hexagonal barium bromide, uniaxial strain ε = +3% along [11̄00]
functional: GGA-PBEsol
elastic strain energy: 2.794 meV atom⁻¹
σ_uniaxial (tensile > 0): 0.911 GPa

In₃AlP₃N (space group Pmm2)
functional: GGA-PBEsol
mean atomic volume: 20.8 Å³/atom

Rb₂TiCl₄Br₂ (space group I4/mmm), (001)-plane biaxial strain: +1.6%
functional: r²SCAN
lowest zone-center optical phonon frequency (negative if imaginary): 22.83 cm^-1

KGaH2 (space group Cmcm)
functional: GGA-PBEsol
remark: doubtful
hole effective mass (harmonic mean over directions): 0.292 m_e

MgHfZnGa (space group Pmmm), +1.5% biaxial strain in the (010) plane
functional: GGA-PBEsol
lowest zone-center optical phonon frequency (negative if imaginary): 116.0 cm^-1

LiCdGaTe₃ (space group Cm)
functional: TPSSh
calculated min. direct gap: 1.570 eV

Ta₅Al (space group Cmmm)
functional: HSE06
DOS within ~0.2 eV of E_F: 0.774 states/eV per atom

Sc₂HfN (space group Immm), (001)-plane biaxial strain: -2.4%
functional: r²SCAN
DOS within ~0.2 eV of E_F: 0.738 states/eV per atom
mean magnitude of the group velocity on the Fermi surface: 2.963 10⁵ m/s
elastic strain energy: 19.13 meV atom⁻¹
mean in-plane stress (negative in compression): -7.303 GPa

Na3Ag2AuF6 (space group C2/m)
functional: evGW0@r2SCAN
calculated electronic band gap: 4.58 eV

Cd₂HgBe₂Te₅ (space group R3m)
functional: SevenNet-0+D3(BJ) (machine-learned potential)
bulk modulus K: 46 GPa

AgSr₂Br₅ (space group C2/c)
functional: HSE06
calculated min. direct gap: 3.567 eV

ScTiMn4 (space group F-43m)
functional: AM05
remark: doubtful
magnetization M: 0.57 μ_B/atom

NbMo3 (space group P42/mmc)
functional: vdW-DF3-opt2
DOS within ~0.2 eV of E_F: 0.746 states/eV per atom

ScHfO (space group P4/nmm)
functional: HSE06
DOS within ~0.2 eV of E_F: 0.497 states/eV per atom
VRH shear modulus G: 78.79 GPa
Young's modulus E in the Hill approximation: 198.9 GPa
C11: 281.0 GPa
C12: 66.70 GPa
C13: 107.3 GPa

Ti₆InGa (space group P6̄m2), in the unit cell of Ti₆InBi
functional: MACE-MPA-0 (machine-learned potential)
remark: without LO-TO splitting
highest-frequency Γ mode without LO–TO splitting: 188 cm^-1

CaIrCuSi₂ (space group I4̄m2)
functional: MACE-MPA-0 (machine-learned potential)
C44: 58.24 GPa
ν_VRH: 0.305
longitudinal sound velocity v_l (polycrystalline): 4.968 km s⁻¹
aggregate shear-wave velocity V_S: 2.629 km s⁻¹
θ_D from the mean sound velocity: 342.4 K